Ga3P2As (Cc) / r2SCAN+D4 / theoretical band gap: 1.74 eV
Hf3Y4O12 (P-1) / r2SCAN+rVV10 / theoretical band gap: 5.13 eV